Computed values

ULa₆S₁₂ (R3̄) by r2SCAN+rVV10 → sulfur 3p occupation number per atom 4.6, mean energy of the filled sulfur 3p states measured from the valence band edge -1.62 eV